First-principles data

ZrSSe (space group P2_1/m, monoclinic) / PET-OMAD-S+D3(BJ) (machine-learned potential) / volume per atom 22 Å3/atom
Be3HgS2Se2 (space group Pmm2, orthorhombic) / DFT (r2SCAN) / volume per atom 18 Å3/atom
Zn2SnSe4 (zinc tin selenide) (space group I-4, tetragonal) / r²SCAN+D3(BJ) / volume per atom 25 Å3/atom
MnAg2SiS3Se (space group Cm, monoclinic) / DFT (r2SCAN) / volume per atom 22 Å3/atom